vdW-DF2 run on hexagonal intermetallic Ni₅Cu (P6̄m2, No. 187), biaxial ε_∥ = -1.5%, (0001) plane finished: density of states N(E) averaged over approximately E_F ± 0.2 eV = 1.554 states/eV per atom, spin polarization near the Fermi level = -72.52 %, maximum atom-resolved spin moment = 0.565 μB
mTASK run on Co3Ni (P-6m2), at 4 GPa finished: density of states N(E) averaged over approximately E_F ± 0.2 eV = 0.653 states/eV per atom, average Fermi velocity = 4.346 10⁵ m/s, spin polarization near the Fermi level = -66.44 %, maximum atom-resolved spin moment = 1.905 μB
HSEsol run on tetragonal intermetallic InGa₂ (I4/mmm, No. 139), +2% [100] uniaxial strain (remark: doubtful: the k-mesh, or the interpolation on it, may be too coarse) finished: density of states N(E) averaged over approximately E_F ± 0.2 eV = 0.307 states/eV per atom, average Fermi velocity = 13.40 10⁵ m/s
DFT-LDA run on Ni3AgSb2Bi (Cm), +1.5% uniaxial strain along [001], other dimensions held finished: density of states N(E) averaged over approximately E_F ± 0.2 eV = 0.463 states/eV per atom
MS2 run on orthorhombic scandium tin selenide (Sc₄SnSe₃) (Cmmm, No. 65), cell parameters taken from Sc₄GeSe₃ finished: density of states N(E) averaged over approximately E_F ± 0.2 eV = 0.410 states/eV per atom
r2SCAN meta-GGA run on tetragonal intermetallic CrFe₂Ni₅ (I4/mmm, No. 139), biaxial ε_∥ = -1%, (001) plane (remark: doubtful: it relaxed to a cell whose proportions differ from the given one's by over 8%) finished: density of states N(E) averaged over approximately E_F ± 0.2 eV = 0.735 states/eV per atom, spin polarization near the Fermi level = -20.92 %, maximum atom-resolved spin moment = 3.144 μB, strain energy E_s = 1.298 meV per atom, mean in-plane stress (negative in compression) = -1.528 GPa
DFT (PBEsol) run on Heusler AlFe₂V, biaxial ε_∥ = -1%, (001) plane finished: density of states N(E) averaged over approximately E_F ± 0.2 eV = 0.107 states/eV per atom, strain energy E_s = 3.598 meV per atom, mean in-plane stress (negative in compression) = -5.121 GPa
MS-PBEl run on orthorhombic intermetallic HfTa₃Zr₄ (Cmmm, No. 65) finished: density of states N(E) averaged over approximately E_F ± 0.2 eV = 1.489 states/eV per atom